At the GGA-PBEsol level, RbKSb2S4 [C2] (biaxially strained by +1.6% in the (001) plane) shows a lowest optical phonon at the zone centre (negative if imaginary) of 42.64 cm⁻¹.